According to MACE-MPA-0 (machine-learned potential), Sr2Y2O2S3 (C2/m) has an E_form of -2.60 eV atom⁻¹.
According to rSCAN, HgPbSrO2Cl2 (Cm) (remark: doubtful: it includes the strain energy of another functional's geometry) has an E_form of -1.75 eV atom⁻¹.
At the HSE06 level, InCoRe (I4mm) (remark: doubtful: it includes the strain energy of another functional's geometry) shows an E_form of 0.39 eV atom⁻¹.
According to rVV10, MnSnHfN (Cmcm) has an E_form of -0.11 eV atom⁻¹.
According to r²SCAN+D3(BJ), C5H10N10S2 (P-1) has an E_form of 0.18 eV atom⁻¹.
At the GGA-PBEsol level, Y6IrO12 (R-3) shows an E_form of -3.10 eV atom⁻¹.
At the HSE06+D3(BJ) level, AsSb (Fm-3m) (remark: doubtful: it includes the strain energy of another functional's geometry) shows an E_form of 0.06 eV atom⁻¹.
At the OFR2 level, Hg3MgTe4 (R3m) shows an E_form of -0.35 eV atom⁻¹.